Formula; Case; Method; Remark; Result
the gas-phase protolysis TaF5 + CH3CH(CH3)OH → Ta(CH3CH(CH3)O)F4 + HF; -; PW6B95-D3(BJ)//ωB97X-D3(BJ); "the same calculation in ωB97M-V missed its lab check on activation energies; the saddle lies below the separated products"; enthalpy of activation at 298 K (singlet pathway, from separated reactants) -14.8 kJ/mol
gas-phase reaction SiH3(NMe2) + H2O → SiH2(NMe2)(OH) + H2; -; ωB97M-V//PBE0-D3(BJ); "not checked against measurements; the barrier from the reactants' complex may be much higher"; "apparent enthalpy barrier of the single step at 298 K, relative to infinitely separated reactants 125.8 kJ/mol; ΔG‡ (298 K, 1 bar), one step, relative to separated reactants 173 kJ/mol; ΔG‡ (500 K, 1 bar), one step, relative to separated reactants 205 kJ/mol; ΔG‡ (700 K, 1 bar), one step, relative to separated reactants 237 kJ/mol"
gas-phase reaction Hf(MeCp)2Me(OMe) + HF → Hf(MeCp)2MeF + MeOH; -; ωB97M-V//PBE0-D3(BJ); "not checked against measurements; the reactants first form a complex; the barrier from the reactants' complex may be much higher"; "apparent enthalpy barrier of the single step at 298 K, relative to infinitely separated reactants -25.3 kJ/mol; ΔG‡ (298 K, 1 bar), one step, relative to separated reactants 23 kJ/mol; ΔG‡ (500 K, 1 bar), one step, relative to separated reactants 56 kJ/mol; ΔG‡ (700 K, 1 bar), one step, relative to separated reactants 89 kJ/mol"
the gas-phase reaction RuCp2 + NH3 → RuCp(NH2) + CpH; -; CCSD(T)//PBE0-D3(BJ); "not checked against measurements; the saddle lies below the separated products; the barrier from the reactants' complex may be much higher"; apparent enthalpy barrier of the single step at 298 K, relative to infinitely separated reactants 235.1 kJ/mol
gas-phase protolysis Co(tmeda)Cl2 + HI → Co(tmeda)ClI + HCl; tmeda: tetramethylethylenediamine; PW6B95-D3(BJ)//ωB97X-D3(BJ); the same calculation in ωB97M-V missed its lab check on activation energies; enthalpic barrier on the quartet potential energy surface at 298 K with respect to infinitely separated reactants -6.4 kJ/mol
gas-phase reaction SiH3I → SiH2 + HI; -; ωB97M(2)//PBE0-D3(BJ); "not checked against measurements; the saddle lies below the separated products"; Δ‡H at 298 K (one step) 286.0 kJ/mol
gas-phase protolysis Ni(CH2CHCH2)Cp + HCl → NiCpCl + CH3CHCH2; -; ωB97M-V//ωB97X-D3(BJ); "this method missed its lab check on activation energies; a lower saddle may exist"; enthalpy of activation at 298 K (singlet pathway, from separated reactants) 83.7 kJ/mol
gas-phase reaction Bi(NMe2)3 + HF → BiF(NMe2)2 + HNMe2; -; r²SCAN-D4//PBE0-D3(BJ); "not checked against measurements; the saddle lies below the separated products; the reactants first form a complex; the barrier from the reactants' complex may be much higher"; apparent enthalpy barrier of the single step at 298 K, relative to infinitely separated reactants -75.6 kJ/mol
the gas-phase reaction TaF4(OEt) → TaHF4 + MeCHO; -; CCSD(T)//PBE0-D3(BJ); "not checked against measurements; the saddle lies below the separated products"; Δ‡H at 298 K (one step) 192.3 kJ/mol
WCl₆ + SiH₂Cl₂ → WHCl₅ + SiHCl₃ (gas-phase ligand exchange); -; PBE0-D3(BJ)//ωB97X-D3(BJ); not checked against measurements; enthalpy of activation at 298 K (singlet pathway, from separated reactants) 86.2 kJ/mol
gas-phase reaction Lu(NEtMe)3 → LuH(NEtMe)2 + MeN=CHMe; -; r²SCAN-D4//PBE0-D3(BJ); "not checked against measurements; the saddle lies below the separated products"; Δ‡H at 298 K (one step) 75.9 kJ/mol
insertion channel of the gas-phase SiH₂ + Ta(CH₃)₃Cl₂ reaction leading to Ta(SiH₂CH₃)(CH₃)₂Cl₂; -; PW6B95-D3(BJ)//ωB97X-D3(BJ); "the same calculation in ωB97M-V missed its lab check on activation energies; a lower saddle may exist"; enthalpy of activation at 298 K (singlet pathway, from separated reactants) 7.1 kJ/mol
gas-phase reaction InCl2(NEtMe) → InCl2(NHMe) + C2H4; -; CCSD(T)//ωB97M-V; not checked against measurements; Δ‡H at 298 K (one step) 268.5 kJ/mol
gas-phase reaction Hf(NMe2)(OMe)3 → HfH(OMe)3 + MeN=CH2; -; PBE0-D3(BJ); "not checked against measurements; the saddle lies below the separated products"; "Δ‡H at 298 K (one step) 179.2 kJ/mol; Δ‡S (one step, 298 K, 1 bar) -22 J/(mol K)"
gas-phase reaction HfEt4 + H2O → HfEt3(OH) + C2H6; -; ωB97M-V//PBE0-D3(BJ); "not checked against measurements; the reactants first form a complex; the barrier from the reactants' complex may be much higher"; "apparent enthalpy barrier of the single step at 298 K, relative to infinitely separated reactants -21.9 kJ/mol; ΔG‡ (298 K, 1 bar), one step, relative to separated reactants 31 kJ/mol; ΔG‡ (500 K, 1 bar), one step, relative to separated reactants 66 kJ/mol; ΔG‡ (700 K, 1 bar), one step, relative to separated reactants 99 kJ/mol"
MoF₅ + SiH₂Cl₂ → MoClF₄ + SiH₂ClF (gas-phase ligand exchange); -; r²SCAN-D4//ωB97X-D3(BJ); not checked against measurements; ΔH‡(298 K) relative to separated reactants on the doublet surface 6.6 kJ/mol
gas-phase reaction Sb(NMe2)3 → SbH(NMe2)2 + MeN=CH2; -; r²SCAN-D4//PBE0-D3(BJ); not checked against measurements; Δ‡H at 298 K (one step) 203.5 kJ/mol
GeH₄ + Zn(C₂H₅)₂ → GeH₃CH₂CH₃ + ZnH(C₂H₅) (gas-phase ligand exchange); -; ωB97M-V//ωB97X-D3(BJ); not checked against measurements; enthalpy of activation at 298 K (singlet pathway, from separated reactants) 150.4 kJ/mol
gas-phase reaction SiH2Me2 + NH3 → SiH2Me(NH2) + CH4; -; CCSD(T)//PBE0-D3(BJ); "not checked against measurements; the barrier from the reactants' complex may be much higher"; apparent enthalpy barrier of the single step at 298 K, relative to infinitely separated reactants 212.3 kJ/mol
gas-phase ligand exchange WH2Cp2 + AlCl3 → WHCp2Cl + AlHCl2; -; ωB97M-V//ωB97X-D3(BJ); "not checked against measurements; the saddle lies below the separated products"; enthalpy of activation at 298 K (singlet pathway, from separated reactants) 35.0 kJ/mol
gas-phase reaction AlH2(NiPr2) → AlH2(NHiPr) + propene; -; CCSD(T)//PBE0-D3(BJ); not checked against measurements; Δ‡H at 298 K (one step) 294.6 kJ/mol
SiH₂I₂ + SiH₂Cl₂ → SiHClI₂ + SiH₃Cl (gas-phase ligand exchange); -; r²SCAN-D4//ωB97X-D3(BJ); not checked against measurements; enthalpy of activation at 298 K (singlet pathway, from separated reactants) 159.5 kJ/mol
the gas-phase reaction Al(nBu)Cl2 → AlHCl2 + C4H8; C4H8: 1-butene; CCSD(T)//PBE0-D3(BJ); the same calculation in ωB97M-V missed its lab check; Δ‡H at 298 K (one step) 140.5 kJ/mol
the gas-phase reaction Ru(EtCp)(dmpd) + HF → Ru(dmpd)F + EtCpH; dmpd: 2,4-dimethylpentadienyl; ωB97M(2)//PBE0-D3(BJ); "not checked against measurements; the saddle lies below the separated products; the barrier from the reactants' complex may be much higher"; apparent enthalpy barrier of the single step at 298 K, relative to infinitely separated reactants 148.9 kJ/mol
gas-phase abstraction reaction of H atoms with MoCl₄ to give MoCl₃ and HCl; -; CCSD(T)//ωB97X-D3(BJ); "the same calculation in ωB97M-V missed its lab check on activation energies; its basis overbinds saddles with such heavy atoms, so the barrier is probably too low"; enthalpic barrier on the quartet potential energy surface at 298 K with respect to infinitely separated reactants -8.5 kJ/mol
gas-phase reaction LaH3 + H2O → LaH2(OH) + H2; -; CCSD(T)//PBE0-D3(BJ); "not checked against measurements; the reactants first form a complex; the barrier from the reactants' complex may be much higher"; apparent enthalpy barrier of the single step at 298 K, relative to infinitely separated reactants -91.9 kJ/mol
gas-phase addition of Si₂H₆ to MoO₂Cl₂ to form MoO(SiH₃O)(SiH₃)Cl₂; -; ωB97M-V//ωB97X-D3(BJ); not checked against measurements; enthalpy of activation at 298 K (singlet pathway, from separated reactants) 124.9 kJ/mol
gas-phase reaction SiF3(NEt2) → SiF3(NHEt) + C2H4; -; r²SCAN-D4//PBE0-D3(BJ); not checked against measurements; Δ‡H at 298 K (one step) 283.5 kJ/mol
gas-phase reaction MoOCl4 + Si(OH)(OSiH3)3 → MoO(OSi(OSiH3)3)Cl3 + HCl; "second reactant: a molecular model of a lone silanol; surface modeled: silica"; PBE0-D3(BJ)//ωB97X-D3(BJ); not checked against measurements; enthalpy of activation at 298 K (singlet pathway, from separated reactants) -0.9 kJ/mol
gas-phase reaction Al(CH3)3 + Si(NH2)(OSiH3)3 → Al(NHSi(OSiH3)3)(CH3)2 + CH4; "second reactant: a molecular model of an amino group on oxide; surface modeled: silicon oxynitride"; ωB97M-V//ωB97X-D3(BJ); not checked against measurements; enthalpy of activation at 298 K (singlet pathway, from separated reactants) 5.6 kJ/mol
gas-phase reaction La(NEtMe)3 + NH3 → La(NH2)(NEtMe)2 + HNEtMe; -; PBE0-D3(BJ); "not checked against measurements; the saddle lies below the separated products; the reactants first form a complex; the barrier from the reactants' complex may be much higher"; "apparent enthalpy barrier of the single step at 298 K, relative to infinitely separated reactants -44.8 kJ/mol; ΔS^‡ of the elementary step at 298 K and 1 bar, vs. separated reactants -147 J/(mol K)"
gas-phase silylation Ta((CH3)3CN)(N(CH3)2)3 + SiH4 → Ta((CH3)3CN)(N(CH3)2)2(SiH3) + HN(CH3)2; -; r²SCAN-D4//ωB97X-D3(BJ); not checked against measurements; enthalpy of activation at 298 K (singlet pathway, from separated reactants) 107.4 kJ/mol